DFT results

Formula; Space group; Theory; Remark; Result
In3AlSe6; Cm; LDA; doubtful: the gap is so narrow that the bands may be inverted; hole eff. mass (directional harmonic avg.) 0.820 m_e
Li2SnGeS4; I-42m; PET-MAD-S 1.6 (machine-learned potential); -; volume 20.4 A^3/atom
Ba2SrS3; Immm; WC; -; volume 30.4 A^3/atom
tetragonal Ag1 Ni1 Ti4; P4/mmm, No. 123; HSE06; -; computed electronic band gap 0.00 eV